Simulation summary

Formula & Space group & System & Method & Remark & Result \\
\hline
hydroxylated monoclinic HfO2(001), with 7.6 bridging OH per nm² & - & Cl atom (bonded to Hf; one of 2 alike) of intact adsorbed HfCl4, coverage 0.95 per nm² & r2SCAN ΔSCF on r2SCAN+rVV10 geometries & not checked against measurements; partly dissociated, with a bond stretched by over 18% & core-level Cl 2p3/2 binding-energy shift (relative to Cl bonded to Hf in gaseous HfCl4) -3.14 eV; initial-state part of the Cl 2p3/2 shift (relative to Cl bonded to Hf in gaseous HfCl4) -2.03 eV; final-state (screening) part of the Cl 2p3/2 shift (relative to Cl bonded to Hf in gaseous HfCl4) -1.11 eV \\
alpha-quartz SiO2 & - & vacancy–P complex (VSi–PSi), μ_tot(q = -1) = 0 μB, μ_tot(q = -2) = 1 μB & HSE06 & a lower electronic state was found; one charge is never the lowest (negative U); one vibration describes it poorly; such barriers missed their lab check, and real ones can be far lower & classical capture barrier from the configuration-coordinate curves (electron capture at charge -1) 0.19 eV \\
amorphous InGaZnO_x (In/Ga/Zn molar ratio 3/1/2) & - & O atom (bonded to 1 In, 1 Ga and 1 Zn; to 2 In, 1 Ga and 1 Zn without the defect; 3.43 Å from the defect) at an O vacancy with one H 4.4 Å away (charge -1; as H on metal; the missing O was bonded to 3 In; the metals nearest to the vacant site are In at 1.5 Å, In at 2.2 Å, Ga at 2.5 Å, In at 2.7 Å and In at 3.5 Å) & HSE06 on r2SCAN geometries & such values missed their lab check; a learned potential made the glass; it may ionize in a larger cell; metals trap two of the electrons, and in HSE06 such forms are almost never as stable as charge +1; includes a lasting rearrangement of the glass & quadrupole coupling C_Q of ¹⁷O 5.53 MHz \\
aqueous reaction in which HF breaks the Ge-Ge bond of the Ge model cluster Ge(GeH3)(OH)2-GeH3 & - & extra explicit waters: 4, etchant: 1 M, mechanism: associative & ωB97M-V/SMD//B3LYP-D4 & this method missed its lab check & electronic energy of the product complex relative to the separated reactants -58.1 kJ/mol \\
otherwise pristine 2×1-reconstructed silicon (001) surface & - & band of the symmetric Si-H stretch of SiH2 bonded to two Ge (one mode per cell) at the reacting site before the step SiH2* → SiH* + H* (bridging neighbouring atoms of two dimers in one row (Ge and Ge)), slab model with a cell area of 2.4 nm² & rev-vdW-DF2 & - & harmonic wavenumber 2080 cm-1 \\
rhombohedral LaAlO3 & R-3c & F–Ca complex (FO–CaLa), charge 0, atom: Ca with 1 F at 2.51 Å, 11 O at 2.52 to 2.87 Å and 2 Al at 3.15 Å, part of the defect & r2SCAN ΔSCF & such values missed their lab check, which had only other elements & core-level Ca 2p binding-energy shift (relative to Ca on La's site at charge -1) 0.27 eV; initial-state part of the Ca 2p shift (relative to Ca on La's site at charge -1) 0.24 eV; final-state (screening) part of the Ca 2p shift (relative to Ca on La's site at charge -1) 0.03 eV \\
an O vacancy with added NH near the interface of orthorhombic Hf0.5Zr0.5O2(100) on amorphous SiO2 & - & 0.3 Å into the orthorhombic Hf0.5Zr0.5O2 from interface 1 & HSE06 & one site in one model; the passivant doesn't stay bonded at the defect; the defect moves or rebonds away from this site; its depth differs with its charge; this method missed its lab check & isotropic N-14 hyperfine coupling of the atom with the most spin (charge state +4) 27.8 MHz \\
gaseous SiCpH3 & - & name: (cyclopentadienyl)silane & binary-encounter-Bethe (BEB) theory on Hartree-Fock orbitals with an ωB97M-V threshold & this method missed its lab check & peak total electron-impact ionization cross section 15.0 Å² \\
Ru(0001) surface with a 1/4 ML p(2×2) oxygen adlayer in hcp hollow sites & - & C atom (in a molecule with no bond to the surface; bonded to 3 H and Si; C-Si 1.86 Å; one of 2 alike) of intact adsorbed SiMe3(OEt), θ = 0.99 nm⁻² & r2SCAN on r2SCAN+rVV10 geometries & - & Bader charge of C (ground state) -0.71 e; range of the initial-state C 1s shifts over the like atoms (highest less lowest) 0.10 eV \\
amorphous InGaZnO_x (In/Ga/Zn molar ratio 2/3/1) & - & O atom (bonded to 2 Ga and 1 Zn at 1.86 to 1.95 Å), melt-quench model no. 7, without defects & HSE06 on r2SCAN geometries & such values missed their lab check; a learned potential made the glass & quadrupole coupling C_Q of ¹⁷O 5.20 MHz \\
MoBr4* → MoBr3* + Br* on tetragonal MoSi2(112), Si-terminated, 4.0 N(CH3)2 nm⁻² precoverage & - & periodic surface cell of 1.24 square nanometres & harmonic transition-state theory on r2SCAN+rVV10//rev-vdW-DF2 & the same calculation in rev-vdW-DF2 missed its lab check on clean surfaces' barriers; the surface itself rearranges; the layer rearranges into a higher form than its reference, and a lower one may exist; the path may rise further; only an estimate, as no saddle converged; may be too fast, as any rise to the separated fragments isn't counted & log10 of the reaction probability per collision from the gas (300 °C, if the layer doesn't block it) -10.5 \\
wurtzite GaN & P63mc & F on N's site next to Mn on Ga's site, charge -1, spin 5/2, about C1 symmetry, nucleus: Ga with 4 N at 1.92 to 1.95 Å, 3.24 Å from the atom with the most spin & r2SCAN on HSE06 geometries & the isotropic part lacks core polarization; in a test radical the isotropic part was over 25% off the all-electron value & isotropic ⁶⁹Ga hyperfine coupling a 12.5 MHz; axial ⁶⁹Ga hyperfine coupling b (A∥ = a + 2b) 0.71 MHz \\
CoSi2 & Fm-3m & interstitial P atom (P(i)), most stable site, P takes a site of Co and pushes that atom out, P next to 1 Co and 8 Si, host Co displaced off the lattice sites & r2SCAN & - & vibrational energy ħω of P in the fixed host (lowest of three modes) 34 meV; vibrational energy ħω of P in the fixed host (middle of three modes) 34 meV; vibrational energy ħω of P in the fixed host (highest of three modes) 52 meV \\
tetragonal (P42/nmc) ZrO2 with Y on 6.25% of the cation sites and V on 6.25% of the cation sites & - & stress-free, one quasi-random Zr28Y2V2O64 cell & HSE06 on r2SCAN+rVV10 geometries & not checked against measurements & calculated band gap (counting any defect levels) 3.98 eV \\
reaction Rh(EtCp)(chd)* → Rh(cyclo[CH2CHCHCHCHCH])(EtCp)* + H* on Rh(111) precovered with 7.6 CO per nm² & - & 1.57 nm² cell, chd: 1,3-cyclohexadiene & r2SCAN+rVV10//rev-vdW-DF2 & the same calculation in rev-vdW-DF2 missed its lab check on clean surfaces' barriers; the slab's lower magnetic state isn't used & activation barrier from the adsorbed reactant 0.94 eV; energy of the transition state less that on the clean surface, both relative to the gas -0.64 eV \\
a free-standing (110) film of 8 cation layers cut from polar orthorhombic (Pca21) ZrO2 & - & polar axis c, with 1 × (3 O replaced by 2 N) on each face per 37 Å² cell & r2SCAN+rVV10 & not checked against measurements & surface stress perpendicular to the cell's 5.08 Å edge (positive if tensile) 2.98 N/m \\
(100) surface of Si0.5Ge0.5 whose dimers each carry OH on silicon and H on germanium, on alternate sides of the row & - & etch step (*GeH)(*Si)2Si(OH) + HF(g) + HF(g) → (*GeH)(*Si)SiF(OH) + *SiH + HF(g) (HF breaking the Si-Si back bond, with a second HF as the proton's relay), initial d(Si–O) = 1.66 Å, d(Si–Si) = 2.35 and 2.36 Å, d(Si–Ge) = 2.47 Å at the reacting Si, 2.35 Å bond cleaved, 1.22 nm² supercell & r2SCAN+rVV10 & one random arrangement of the alloy & length of the new Si-F bond in the product 1.61 Å; length of the new Si-H bond in the product 1.48 Å \\
complex of PtClF5 with SiH2ClF formed when PtF6 and SiH2Cl2 exchange ligands in the gas phase & - & spin triplet & PBE0-D3(BJ)//ωB97X-D3(BJ) & not checked against measurements; strong spin-orbit coupling is left out & enthalpy at 298 K relative to the separated reactants -165.9 kJ/mol \\
a-GaZnO (Ga:Zn = 1:2) & - & O atom (bonded to 1 Ga and 3 Zn; 3.25 Å from the defect) at interstitial H (charge +1; as a hydroxyl; nearest metals Zn at 2.3 Å, Zn at 2.5 Å, Ga at 2.6 Å, Zn at 2.8 Å and Ga at 2.9 Å) & r2SCAN & such values missed their lab check; a learned potential made the glass; includes a lasting rearrangement of the glass & quadrupole coupling C_Q of ¹⁷O 2.55 MHz; field-gradient asymmetry η 0.32 \\
a-InZnO (In:Zn = 1:3) & - & Zn atom (with a share of the trapped electrons; neighbours O at 1.92 and 1.94 Å; nearest metal Zn at 2.39 Å; 1.74 Å from the defect) at an O vacancy with one H 3.9 Å away (charge -1; as H on metal; the missing O was bonded to 1 In and 3 Zn; the metals nearest to the vacant site are Zn at 1.5 Å, Zn at 1.7 Å, Zn at 1.8 Å, Zn at 2.6 Å and Zn at 2.9 Å) & r2SCAN & such values missed their lab check; a learned potential made the glass; metals trap two of the electrons, and in HSE06 such forms are almost never as stable as charge +1 & quadrupole coupling C_Q of ⁶⁷Zn 44.2 MHz; field-gradient asymmetry η 0.23 \\
rutile TiO2 & P4_2/mnm & Mn replacing Ti (MnTi), charge +1, spin 2, about C1 symmetry, nucleus: Mn with 6 O at 1.86 to 1.96 Å, part of the defect and with the most spin & DD-PBE0 on HSE06 geometries & not checked against measurements; a lower, rearranged state exists & quadrupole coupling eQVzz/h of ⁵⁵Mn 10.3 MHz \\
amorphous InGaZnO_x (In/Ga/Zn molar ratio 2/1/3) & - & Zn atom (neighbours O at 1.89, 1.94, 1.97 and 2.05 Å; nearest metal Zn at 2.73 Å; 2.72 Å from the defect) at interstitial H (charge +1; as a hydroxyl; nearest metals Ga at 2.4 Å, In at 2.5 Å, Zn at 2.6 Å, Zn at 2.7 Å and In at 3.2 Å) & r2SCAN & not checked against measurements; a learned potential made the glass; includes a lasting rearrangement of the glass; without the cell's charged background, about 0.2 eV higher per unit of positive charge; with the core hole its sign may differ & initial-state Zn 1s binding-energy shift (relative to its element's mean in the defect-free film) 0.23 eV; initial-state Zn 1s binding-energy shift (relative to the same atom without the defect) 0.31 eV \\
vapor-phase ligand metathesis of TiH2Cl2 with BH3 giving TiH3Cl and BH2Cl & - & - & collision-limit rate theory on r2SCAN-D4//ωB97X-D3(BJ) & not checked against measurements; no saddle was found, and the real rate may be far lower; the pair may be trapped as a complex & log10 of an upper bound on the rate constant in cm³ molecule⁻¹ s⁻¹ (100 °C, high-pressure limit) -25.0; log10 of an upper bound on the rate constant in cm³ molecule⁻¹ s⁻¹ (200 °C, high-pressure limit) -21.5; log10 of an upper bound on the rate constant in cm³ molecule⁻¹ s⁻¹ (300 °C, high-pressure limit) -19.3; log10 of an upper bound on the rate constant in cm³ molecule⁻¹ s⁻¹ (400 °C, high-pressure limit) -17.7 \\
short-circuited Mo(110)/wurtzite Al0.67Sc0.33N(0001)/Mo(110) capacitor & - & 8 cation planes thick, ordered alloy with zigzag chains of the rarer cation, bcc Mo strained to fit the film, abrupt single-domain model, with 1 N removed and 1 O added for each outermost cation at its top interface, at the bottom electrode & r2SCAN+rVV10 & this method missed its lab check; includes any change in the interface's bonding & change in the electron barrier on polarization switching (pointing away from the electrode minus toward it) -0.60 eV; effective screening length -0.024 Å \\